First-principles data

HSE06 on r²SCAN geometries gives an O atom (bonded to 3 Ga at 1.86 to 1.91 Å) in amorphous In-Ga-O with In:Ga = 1:5 (pristine, quenched model 5) (remark: such values missed their lab check; a learned potential made the glass) a quadrupole coupling C_Q of ¹⁷O of 5.70 MHz.

r²SCAN gives an O atom (bonded to 2 In and 2 Ga; 2.51 Å from the defect) at an O vacancy (charge +2; the missing O was bonded to 1 In and 2 Ga; nearest metals Ga at 2.1 Å, Ga at 2.2 Å, In at 2.9 Å, In at 3.3 Å and Ga at 3.4 Å) in amorphous In-Ga-O with In:Ga = 1:2 (remark: such values missed their lab check; a learned potential made the glass) a quadrupole coupling C_Q of ¹⁷O of 1.60 MHz and a field-gradient asymmetry η of 0.84.

r²SCAN predicts that an O atom (bonded to 2 Ga and 1 Zn at 1.83 to 2.06 Å) in amorphous Ga-Zn-O with Ga:Zn = 1:1 (pristine, quenched model 6) (remark: such values missed their lab check; a learned potential made the glass) has a quadrupole coupling C_Q of ¹⁷O of 5.25 MHz and a field-gradient asymmetry η of 0.53.

HSE06 on r²SCAN geometries predicts that an O atom (bonded to 4 Zn at 1.94 to 1.99 Å) in amorphous In-Ga-Zn oxide (In:Ga:Zn = 1:1:4) (defect-free, quenched sample 6) (remark: such values missed their lab check; a learned potential made the glass; the sign means little, as η is near 1) has a quadrupole coupling C_Q of ¹⁷O of -2.07 MHz.

HSE06 on r²SCAN geometries predicts that an O atom (bonded to 3 In and 2 Zn; 2.87 Å from the defect) at an O vacancy (charge 0; the missing O was bonded to 1 In, 1 Ga and 2 Zn; nearest metals Ga at 1.4 Å, Zn at 1.6 Å, Zn at 1.7 Å, In at 2.7 Å and Zn at 3.3 Å) in amorphous 5:1:6 indium-gallium-zinc oxide (remark: such values missed their lab check; a learned potential made the glass) has a quadrupole coupling C_Q of ¹⁷O of 3.25 MHz.

HSE06 on r²SCAN geometries predicts that an O atom (bonded to 3 In at 2.03 to 2.14 Å) in amorphous 1:4:1 indium-gallium-zinc oxide (pristine, quenched model 6) (remark: such values missed their lab check; a learned potential made the glass) has a quadrupole coupling C_Q of ¹⁷O of 5.65 MHz.

r²SCAN gives an O atom (bonded to 3 In and 1 Ga; 2.67 Å from the defect) at interstitial H (charge -1; as H on metal; nearest metals In at 2.0 Å, In at 2.0 Å, Ga at 3.0 Å, Ga at 3.2 Å and In at 3.5 Å) in amorphous In-Ga oxide (In:Ga = 2:1) (remark: such values missed their lab check; a learned potential made the glass; usually not the lowest form at this charge; includes a lasting rearrangement of the glass) a quadrupole coupling C_Q of ¹⁷O of 4.26 MHz and a field-gradient asymmetry η of 0.55.

r²SCAN predicts that an O atom (bonded to 1 In and 2 Ga at 1.86 to 2.24 Å) in amorphous 2:3:1 indium-gallium-zinc oxide (pristine, quenched model 3) (remark: such values missed their lab check; a learned potential made the glass) has a quadrupole coupling C_Q of ¹⁷O of 4.96 MHz and a field-gradient asymmetry η of 0.63.